{"compound": "AlCuNiZr", "space_group": "P-3m1, no. 164", "system": "point defect Hg_{Al} (next to 6 Ni), substituted fraction x = 1/8", "method": "HSE03", "density of states within about 0.4 eV of the Fermi level [states/eV per atom]": 0.479}
{"compound": "As4CaMn6", "space_group": "P-6m2, no. 187", "method": "LDA", "remark": "not the ground state", "density of states within about 0.4 eV of the Fermi level [states/eV per atom]": 0.758, "spin polarisation near the Fermi level [%]": -7.66}
{"compound": "Ga6Pu", "space_group": "P4/nbm, no. 125", "system": "point defect Hf_{Pu}, substituted fraction x = 1/4", "method": "r2SCAN", "remark": "not the ground state", "density of states within about 0.4 eV of the Fermi level [states/eV per atom]": 0.489, "spin polarisation near the Fermi level [%]": 55.22, "net spin moment of the cell [μB]": 16.43, "largest spin moment on one atom [μB]": 5.109}
{"compound": "Co2Hf2Zn", "space_group": "Immm, no. 71", "method": "WC", "density of states within about 0.4 eV of the Fermi level [states/eV per atom]": 0.840}
{"compound": "Au2Mg4Ni", "space_group": "R-3m, no. 166", "method": "LDA", "density of states within about 0.4 eV of the Fermi level [states/eV per atom]": 0.368}
{"compound": "Nb2W2S5Te3", "space_group": "P3m1", "system": "Bi substituting for Nb (site 2 of 2), 1 in 6", "method": "r2SCAN+D3(BJ)", "density of states within about 0.4 eV of the Fermi level [states/eV per atom]": 0.447}
{"compound": "AuIrRhZn3Zr3", "space_group": "P3, no. 143", "system": "point defect V_{Zn}^×, cell size N_atoms = 27", "method": "PBEsol", "density of states within about 0.4 eV of the Fermi level [states/eV per atom]": 0.603}
{"compound": "Ru5Rh7", "space_group": "P2/m", "method": "PBEsol", "density of states within about 0.4 eV of the Fermi level [states/eV per atom]": 1.042}
{"compound": "AlCuPt2", "space_group": "P4/mmm, no. 123", "method": "HSE06", "density of states within about 0.4 eV of the Fermi level [states/eV per atom]": 0.167}
{"compound": "TiTa2W5", "space_group": "I4/mmm", "system": "Sc substituting for Ti, 1 in 4", "method": "HSE06", "density of states within about 0.4 eV of the Fermi level [states/eV per atom]": 0.742}
{"compound": "rhombohedral molybdenum diboride", "method": "r2SCAN", "density of states within about 0.4 eV of the Fermi level [states/eV per atom]": 0.283}
{"compound": "CoPt3", "space_group": "Pm-3m", "system": "Ni substituting for Pt, 1 in 24", "method": "PBEsol", "density of states within about 0.4 eV of the Fermi level [states/eV per atom]": 1.320, "spin polarisation near the Fermi level [%]": -45.25, "largest spin moment on one atom [μB]": 1.910}